Task: estimate the hybrid DFT (HSE06) result for a neutral vacant phosphorus site in SrCaPI (R3m) (28-atom supercell).
Answer: calculated width of the largest electronic gap close to EF 1.066 eV and calculated ε(lowest unoccupied) − ε(highest occupied) 0.000 eV

Q: What does revM06 give for a neutral tellurium-on-zinc antisite defect (site 3 of 3) in ordered Cd0.25Zn0.75S0.5Te0.5 (Pm) (32-atom supercell)?
A: The calculated width of the largest electronic gap close to EF is 2.465 eV and the calculated ε(lowest unoccupied) − ε(highest occupied) is 2.465 eV.

Task: estimate the DD-RSH-CAM result for a neutral scandium-on-gallium antisite defect (site 1 of 4) in ScGa4AlN6 (P3m1) (36-atom supercell).
Answer: calculated width of the largest electronic gap close to EF 4.164 eV and calculated ε(lowest unoccupied) − ε(highest occupied) 4.164 eV

Task: estimate the r2SCAN+rVV10 result for substitutional silicon on the tin site in AgBiSnS4 (Imma) (substituted fraction x = 1/4).
Answer: calculated width of the largest electronic gap close to EF 0.333 eV and calculated ε(lowest unoccupied) − ε(highest occupied) 0.333 eV